Calculated properties

Task: estimate the r2SCAN+rVV10 result for HfCl4 adsorbed on aminated m-HfO2(001) with 3.8 bridging NH2/nm² and 3.8 bridging OH/nm² (1.06 nm² periodic slab model) (remark: the slab has a lower form).
Answer: shortest distance from the molecule's Hf to the surface's O 2.05 Å, shortest distance from the molecule's Hf to the surface's N 2.58 Å, shortest distance from the molecule's Cl to the surface's Hf 2.89 Å, maximum Hf-Cl bond elongation upon adsorption 8 % and q_Bader of the adsorbed molecule -0.13 e

Task: estimate the transition-state theory on rev-vdW-DF2//r2SCAN+rVV10 result for the reaction C8H18O3P* + H2O → OctPO3H2 + OH* at a full inhibitor layer of octylphosphonic acid (bound by OctPO3H2 → PC8H18O3* + ½ H2; 5.4 per nm²) on bare tungsten(110) (surface cell area 1.48 nm², p = 10 Pa) (remark: r2SCAN+rVV10 missed its lab check on layers' densities and losses; with estimated vibrations).
Answer: log10(k/s⁻¹) from the adsorbed state at 250 °C 8.5

Q: What does ωB97M-V//r2SCAN+rVV10 give for the reaction Mo(PhEt)2 → Mo(PhEt)* + PhEt (Mo(PhEt)2 = bis(ethylbenzene)molybdenum) on α-cristobalite SiO2(101) with 4.9 Q³ silanols per nm² (1.63 nm² periodic slab model) (remark: not checked against measurements)?
A: The reaction energy from the separated reactants to the separated products is 2.34 eV.

Task: estimate the transition-state theory on rev-vdW-DF2//r2SCAN+rVV10 result for the reaction HfCp(NMe2)3 → Hf(NMe2)3* + C5H5* (HfCp(NMe2)3 = (cyclopentadienyl)tris(dimethylamido)hafnium) on 0.25 ML O(hcp)/Ru(0001) in the (2×2) phase (surface cell area 1.01 nm², p = 10 Pa) (remark: this method missed its lab check on sticking probabilities; crowded by its periodic images; from a constrained structure, not a true saddle; the adsorbed molecule has a nearly broken bond; with estimated vibrations).
Answer: log10(k/s⁻¹) from the adsorbed state at 250 °C 6.6